Calculated properties

Rh_6/β-Si3N4(10-10) with surface NH2 and NH densities of 4.5 and 4.5 nm⁻², respectively, lowest form found, unreacted with the surface | HSE06+D3(BJ)//r²SCAN+rVV10 (remark: the same calculation in r2SCAN+rVV10 missed its lab check; an atom lies within the surface) | binding energy per atom relative to isolated adatoms (positive = bound) 1.13 eV | E_bind per atom, free-atom reference (positive = stable) 3.05 eV | splitting energy into 4-atom + 2-atom adsorbed clusters 2.78 eV